hexagonal Pd5 Sr1 (P6/mmm) by r²SCAN -> E$_{f}$ -0.38 eV per atom
triclinic F11 O2 P3 (P1), spin-unpolarized by r2SCAN+D4 -> E$_{f}$ -2.70 eV per atom
monoclinic Cl4 Pb1 (C2/c) by PBE -> E$_{f}$ -0.67 eV per atom
cubic Hg1 Sn1 Sr2 (Fm-3m) by r²SCAN -> E$_{f}$ -0.74 eV per atom
A15 Ta$_{3}$Sn by r²SCAN -> E$_{f}$ -0.08 eV per atom
hexagonal Cs1 O6 Sc1 Se2 (P6$_{3}$mc) by r2SCAN+rVV10 -> E$_{f}$ -1.83 eV per atom
CuPtO2 (Pmmm) by PBE -> E$_{f}$ -0.46 eV per atom
orthorhombic Ca2 Ir2 Sc1 (Immm) by r²SCAN -> E$_{f}$ -0.58 eV per atom